Calculated properties

| crystal | system | functional | remark | metastable acceptor ionization energy (0/-1) [eV] |
|---|---|---|---|---|
| m-hafnium dioxide | Al at the Hf position next to In at the Hf position | r2SCAN | the host may rearrange around Al_Hf–In_Hf(0) | 0.85 |